First-principles data

LDA run on Fe4PtPdNi2 (space group #65), external pressure of 2.5 GPa finished: density of states within about 0.2 eV of the Fermi energy = 0.687 states/eV per atom, DOS spin polarization near EF = -23.56 %, maximum atom-resolved spin moment = 2.587 μB, orbital moment of the most magnetic element = 0.058 μB
LDA (VWN) run on Pd7Cu (space group #139) finished: density of states within about 0.2 eV of the Fermi energy = 1.505 states/eV per atom
SCAN run on Ti2Zr2O (space group #123), lattice parameters set to Hf2Zr2O values finished: density of states within about 0.2 eV of the Fermi energy = 0.904 states/eV per atom
BEEF-vdW run on Y4Si5Ge (space group #12), uniaxial strain ε = +1% along [001] finished: density of states within about 0.2 eV of the Fermi energy = 0.289 states/eV per atom
HSE06 run on Pt2CoAl2 (space group #139) finished: density of states within about 0.2 eV of the Fermi energy = 0.272 states/eV per atom, DOS spin polarization near EF = -8.12 %, maximum atom-resolved spin moment = 2.454 μB
TPSS run on trichromium dicarbide (space group #63), +2.4% axial strain along [010] at fixed cross-section finished: density of states within about 0.2 eV of the Fermi energy = 0.739 states/eV per atom
r2SCAN run on TaVPd (space group #99), external pressure of 4.5 GPa finished: density of states within about 0.2 eV of the Fermi energy = 0.850 states/eV per atom
HSE06 run on B1 yttrium monotelluride finished: density of states within about 0.2 eV of the Fermi energy = 0.479 states/eV per atom, mean Fermi speed = 9.629 10⁵ m/s
LDA run on FeRu4In5 (space group #123), external pressure of 10 GPa finished: density of states within about 0.2 eV of the Fermi energy = 1.101 states/eV per atom, DOS spin polarization near EF = -25.98 %, maximum atom-resolved spin moment = 1.739 μB
optB88-vdW run on TiMo6Cr (space group #65) finished: density of states within about 0.2 eV of the Fermi energy = 0.529 states/eV per atom
rSCAN run on Al5N2PAs2 (space group #160) finished: density of states within about 0.2 eV of the Fermi energy = 0.037 states/eV per atom
BEEF-vdW run on Sr4Zn (space group #139), (100)-plane biaxial strain: +2.4% finished: density of states within about 0.2 eV of the Fermi energy = 1.121 states/eV per atom, ΔE vs. the undeformed cell = 5.775 meV/atom, average of the two in-plane principal stresses (tension taken as positive) = 0.844 GPa